DFT results

formula  system  theory  remark  result
Ce-substituted ZrO2 with the tetragonal P42/nmc structure and an Ce cation fraction of 3.12%  zero pressure, one Zr31CeO64 SQS  DFT-r2SCAN  not checked against measurements  average ion-clamped dielectric constant ε_∞ 5.14
a 3-atom Ti cluster on Si(111), with one CH3 on each top Si atom  lowest form found, unreacted with the surface  DFT-PBEsol  the same calculation in r2SCAN+rVV10 missed its lab check; rests on an intact structure that is metastable against reacting with the surface  energy per atom relative to the bulk metal 3.28 eV; mean adsorption energy per atom relative to free atoms (positive = exothermic) 2.54 eV